First-principles data

r²SCAN gives Cu2SiSe3 (Imm2) an enthalpy of formation of -0.34 eV per atom.
r²SCAN gives Sr10MnRu4O20 (I4/m) a bulk modulus B of 138 GPa.
an optimally tuned hybrid (PBE-based, with a spin-orbit correction) gives Zn3MoN4 (Pmn21) a calculated band gap indirectness (E_dir − Eg) from the optimally tuned hybrid of 0.28 eV.
r²SCAN gives silver thioarsenate(001) (I-42m) (remark: may be polar) a γ_surf of 0.57 J/m2.
r²SCAN gives Mg4CdTl3(110) (P4/mmm) a γ_surf of 0.48 J/m2.
HSE gives SrP (P-62m) a calculated band gap Eg of 1.14 eV.
r²SCAN gives Ag6TlTe2 (P4/mmm) a bulk modulus B of 40 GPa.
r²SCAN+rVV10, against HSE06's band edges gives Mn incorporated on the vanadium sublattice (Mn_V) in vanadium pentoxide (C2/m) a donor ionization energy of 1.85 eV, an acceptor transition level relative to the valence band maximum of 2.34 eV, a depth of the defect's deepest level from the nearer band edge of 1.28 eV, a defect emission peak energy of 1.26 eV and a classical capture barrier height in the configuration coordinate diagram of 0.66 eV.
HSE gives monoclinic lanthanum tantalate (P2_1/c) a calculated band gap Eg of 5.12 eV.
r²SCAN+U, with HSE06's ε∞ predicts that spessartine (Mn3Al2Si3O12) has a highest Γ-point phonon frequency including LO–TO splitting of 1030 cm⁻¹.
r²SCAN+rVV10 predicts that the (51-2) surface of AsTeSe (C2/m) has a γ_surf of 0.26 J/m2.
r²SCAN gives Ba2CoF6 (I4/mmm) a volume of 15.0 Å3/atom.